Calculated properties

Q: What does rigid-ion Morse (force field) give for BaTiO3 (Pm, No. 6) (+1% biaxial strain in the (001) plane) (remark: doubtful)?
A: The energy relative to the unstrained cell is 1.609 meV/atom and the mean in-plane stress, positive in tension is 1.997 GPa.

Q: What does GFN1-xTB (tight binding) give for Ti5NbC3N3 (P3m1) (-1% uniaxial strain along [1-100])?
A: The energy relative to the unstrained cell is 1.021 meV/atom and the uniaxial stress, positive in tension is -3.553 GPa.